free-standing α-Al2O3(11-20) slab (corundum, R-3c) with 6 cation layers, indexed on a 4.8 × 4.8 × 13.0 Å cell, with 4 H2O taken up on each face per 36 Å² cell by r2SCAN+rVV10 (remark: not checked against measurements; some molecules are loosely bound and turn easily; sensitive to the arrangement of H) → separation of cation layers 1 and 2 (layer 1 at the face with the higher vacuum level) 2.380 Å, separation of cation layers 2 and 3 (layer 1 at the face with the higher vacuum level) 2.375 Å, separation of cation layers 3 and 4 (layer 1 at the face with the higher vacuum level) 2.376 Å, separation of cation layers 4 and 5 (layer 1 at the face with the higher vacuum level) 2.375 Å, separation of cation layers 5 and 6 (layer 1 at the face with the higher vacuum level) 2.381 Å
SiH2I2 adsorbed on α-cristobalite SiO2(101) with 4.9 × 10¹⁴ single silanols per cm², coverage 0.61 per nm², intact by r2SCAN+rVV10 → net charge of the adsorbed species by Bader partitioning 0.07 e, E_vac(after adsorption) − E_vac(before adsorption) -0.17 eV
decomposition of adsorbed Ir(CH2CHCH2)(CH2CHCH) to adsorbed Ir(CH2CHCH2) and adsorbed CH2CHCH on Al/Ir-terminated IrAl(110) by rev-vdW-DF2 (remark: this method missed its lab check) → ETS − EIS, with the adsorbed reactant as initial state 1.27 eV
wurtzite AlN (P63mc), Ge on Al's site next to a vacancy of N, in its lowest form at each charge by r2SCAN (remark: not checked against measurements) → V_rel (q = 0) 1.8 Å3, strain derivative of the formation energy in charge state 0 under tensile biaxial strain in the (001) plane 170 meV/%, slope of defect formation energy vs. axial tensile strain, uniaxial stress in the [100] direction, q = 0 60 meV/%
the reaction AlH2(Me-amd)* → AlH(Me-amd)* + H* on Ir(111), Me-amd: N,N'-dimethylacetamidinate by harmonic transition-state theory on rev-vdW-DF2 (remark: this method missed its lab check on barriers; a bond is so stretched that an adsorbate may be little more than its pieces) → log10 k_fwd (s⁻¹) at 200 °C 12.7, log10 k_fwd (s⁻¹) at 300 °C 12.8, log10 k_fwd (s⁻¹) at 400 °C 12.9, base-10 logarithm of the per-site reverse rate constant in s⁻¹ at 300 °C and unit coverages 12.5
CH3Br* on Si-terminated TaSi2(10-12) by rev-vdW-DF2 (remark: this method missed its lab check) → E_ads (negative if bound) -0.44 eV, formation energy taking CH4(g), HBr(g) and H2(g) as reference states 0.32 eV
Si dangling bond (backed by two Ge and one Si) with added Br near the interface of HfO2/SiO2 on Si0.75Ge0.25(001) strained to Si, 0.6 Å into the Si0.75Ge0.25 from interface 4, the lower (001) face of Si0.75Ge0.25 against SiO2 by HSE06 (remark: one site in one model) → net spin moment of the cell at charge 0 0.00 μ_B, nearest-neighbour distance of the Br atom (Br–Si), q = 0 2.247 Å, intrinsic atomic orbital (IAO) partial charge of Br in charge state 0 -0.17 e
rutile-structured TiO2 with 1 gadolinium substituted for titanium and 1 interstitially incorporated hydrogen per 8 formula units, lowest arrangement found, stress-free, space group P1, the ideal rutile cell's axes a ≤ b, single domain at 0 K and fixed strain by r2SCAN+rVV10 with PBEsol's Born charges and ε∞ (remark: this method missed its lab check; the cell is polar, so this may be a frozen ferroelectric's response; undoped rutile TiO2 comes out much too soft) → lowest principal static dielectric constant 27.7, median eigenvalue of the static permittivity tensor εs 63.9, ε_static (largest eigenvalue) 88.9
the gas-phase dissociative electron attachment e⁻ + CFBrI → CBrI + F⁻ by B2GP-PLYP-D3(BJ)//ωB97X-D3(BJ) (remark: not checked against measurements) → 0 K thermochemical limit for the reaction 0.92 eV
clean (110) surface of tungsten, Cl atom (in ClMoO2; bonded to Mo) of the adsorbed product of the step MoO2Cl2 → MoO2Cl* + Cl*, coverage 0.88 per nm² by r2SCAN ΔSCF on r2SCAN+rVV10 geometries (remark: not checked against measurements; the product may have lower forms) → Cl 2p3/2 core-level shift (CLS) from Cl bound to Mo in gas-phase MoO2Cl2 after conversion to the vacuum scale by adding the adsorbate-free surface's work function -3.68 eV, ΔBE_initial(Cl 2p3/2) vs. Cl bonded to Mo in MoO2Cl2(g), with Φ of the adsorbate-free surface added -1.27 eV, final-state relaxation contribution to the Cl 2p3/2 chemical shift from chlorine bonded to molybdenum in the free MoO2Cl2 molecule, vacuum-referenced by adding the adsorbate-free surface's work function -2.41 eV
chlorine adatom on free-standing single-layer 1T-PtSe2 by r2SCAN+rVV10 + SOC (remark: such values missed their lab check) → donor level (+1/0) above Ev 0.15 eV, donor level (+1/0) below Ec 1.25 eV, CTL (+1/0) w.r.t. vacuum -5.61 eV, acceptor level (0/-1) above Ev 0.72 eV, acceptor level (0/-1) below Ec 0.67 eV, CTL (0/-1) w.r.t. vacuum -5.03 eV
amorphous In-Ga-Zn oxide (In:Ga:Zn = 1:2:1), O atom (neighbours Ga at 1.87 Å (which has 3 O), Zn at 1.96 Å (4 O), Zn at 2.08 Å (4 O), In at 2.18 Å (6 O); 2.85 Å from the defect) at an O vacancy (charge +1; the missing O was bonded to 3 Ga; nearest metals Ga at 1.8 Å, Ga at 1.9 Å, Ga at 2.1 Å, Zn at 2.7 Å and Ga at 3.6 Å) by r2SCAN (remark: not checked against measurements; a learned potential made the glass; this form is never the stable one in HSE06) → ¹⁷O isotropic hfcc -59.0 MHz, ¹⁷O hyperfine tensor eigenvalue closest to zero -47.6 MHz, principal ¹⁷O HFCC (middle in magnitude) -47.8 MHz, oxygen-17 principal hyperfine parameter A of largest magnitude -81.8 MHz
isolated Be⁰–Ti⁰ atom pair, lowest electronic state found, relative to the separate atoms by scalar-relativistic LDA (remark: not checked against measurements) → V(r = 1.3 Å) 4.021 eV, V(r = 1.4 Å) 2.651 eV, V(r = 1.5 Å) 1.614 eV, V(r = 1.6 Å) 0.848 eV, V(r = 1.8 Å) -0.429 eV, V(r = 2 Å) -1.068 eV
monoclinic HfO2 (P21/c), Au on Hf's site, in its lowest form at each charge by HSEsol (remark: not checked against measurements) → charge-state -1 relaxation volume, Fermi level pinned to the valence band edge 4.8 Å3, defect relaxation volume in charge state -1 at EF = E_CBM 3.0 Å3, linear strain dependence of the formation energy under in-plane biaxial tension on (001), defect charge -1, Fermi level pinned at the valence band edge -136 meV/%, rate of change of formation energy with axial tensile strain, stress applied along [100] only, charge -1, electron chemical potential at the valence band maximum -34 meV/%
gas-phase dissociative ionization e⁻ + GaMe2Et → GaMe2 + C2H5⁺ + 2 e⁻ by ωB97M-V//ωB97X-D3(BJ) (remark: not checked against measurements) → 0 K thermochemical limit for the reaction 11.00 eV
decomposition of adsorbed CH3C(CH3)N to adsorbed CH3CN and adsorbed CH3 on N/Ti-terminated TiN(100) by optB88-vdW//rev-vdW-DF2 (remark: the same calculation in rev-vdW-DF2 missed its lab check) → ETS − EIS, with the adsorbed reactant as initial state 1.41 eV
InGaZnO4 (#10), defect pair of O-site N and a vacancy on the O sublattice, Ga and Zn ordered in rows, charge 0, spin 1/2, on the O site with 2 Ga and 2 Zn at a mean 1.99 Å and the O site with 2 Ga and 2 Zn at a mean 2.03 Å, about C1 symmetry, nucleus: Zn with 4 O at 1.96 to 2.17 Å, 3.32 Å from the atom with the most spin by r2SCAN on HSE06 geometries (remark: this charge is never the stable one; the isotropic part lacks core polarization) → isotropic hyperfine coupling constant of ⁶⁷Zn 89.2 MHz, b(⁶⁷Zn) (hyperfine convention A∥ = a + 2b) 4.36 MHz
vacancy-compensated Ga-doped Pca2₁ ZrO2, Ga on 6.25% of cation sites and vacancies on 1.56% of O sites, (001) film at +2% biaxial strain, one quasi-random Zr30Ga2O63 cell by LDA (remark: not checked against measurements) → average clamped static dielectric constant 29.1, low-frequency dielectric constant along the growth direction at constant strain 34.2, average ion-clamped dielectric constant ε∞ 5.41, static dielectric constant along the long a axis at fixed strain 22.2, static dielectric constant along b at fixed strain 31.0, static dielectric constant parallel to the polarization axis c at constant strain 34.2
Si3Ge:Sb (P-4m2, [Sb] = 7.5×10²⁰ cm⁻³, 6.25% of Ge sites), ordered alloy, periodic array of neutral dopants, at the undoped r2SCAN lattice, no spin-orbit coupling by r2SCAN (remark: not checked against measurements; the sampled k-points may miss some valleys) → EF relative to the CB edge (undoped host, equal number of excess electrons, jellium countercharge) 0.397 eV
gas-phase oxidative addition of SiH2Cl2 to Ru(dmbd)(CO)2 to give Ru(SiH2Cl)(dmbd)Cl(CO)2, dmbd: 2,3-dimethylbutadiene by transition-state theory with Eckart tunneling on ωB97M-V//ωB97X-D3(BJ) (remark: this method missed its lab check on rates; part of the path wasn't followed, so the barrier may be higher; overstated, as the saddle lies below the reactants; may be far slower at low pressure) → log10 of the reaction efficiency k/k_coll at 100 °C in the high-pressure limit -6.0, log10 of the reaction efficiency k/k_coll at 200 °C in the high-pressure limit -6.2, log10 of the reaction efficiency k/k_coll at 300 °C in the high-pressure limit -6.3, log10 of the reaction efficiency k/k_coll at 400 °C in the high-pressure limit -6.3
bare Si(111), with adatoms and rest atoms (2×2), Cl atom (bonded to Si of the surface) of reacted HfCl4 (split into Cl3Hf (on Si) and Cl (on Si)), coverage 0.65 per nm² by PBEsol ΔSCF on r2SCAN+rVV10 geometries (remark: not checked against measurements; the real surface's full reconstruction is left out; other products may be lower) → ΔEB(Cl 2p3/2) relative to Hf-bonded Cl in HfCl4 gas -2.26 eV
amorphous Ga-Zn mixed oxide with a molar Ga-to-Zn ratio of 2:1, O atom (neighbours Ga at 1.79 Å (which has 4 O), Ga at 1.82 Å (5 O); 3.53 Å from the defect) at an O vacancy holding one H (charge -1; as H on metal; the missing O was bonded to 2 Ga and 2 Zn; nearest metals Ga at 1.1 Å, Ga at 1.7 Å, Zn at 2.5 Å, Ga at 3.2 Å and Zn at 3.4 Å) by HSE06 on r2SCAN geometries (remark: such values missed their lab check; a learned potential made the glass; metals trap two of the electrons, and in HSE06 such forms are almost never as stable as charge +1; includes a lasting rearrangement of the glass) → nuclear quadrupole coupling constant C_Q of ¹⁷O -4.85 MHz, quadrupole asymmetry parameter η 0.74
Mo(110) surface reaction step MoO2F2(s) + Si(CH3)3(s) → MoO2F(s) + SiF(CH3)3(s), with (s) denoting an adsorbed surface species by rev-vdW-DF2 (remark: this method puts whole depositions too far uphill) → reaction energy relative to isolated adsorbed species, without coadsorbate interactions 0.29 eV
the fcc Cu(111) / C2/m Al8Mo3(010) junction, listed from the bottom up, matched at 16:1 surface cells, strained by up to 2.9%, each crystal's close-packed rows turned from the last one's by 1° by r2SCAN (remark: this method missed its lab check; an idealized interface; it has moments that may be an artifact) → adhesion work of Al8Mo3 atop Cu 2.99 J m⁻²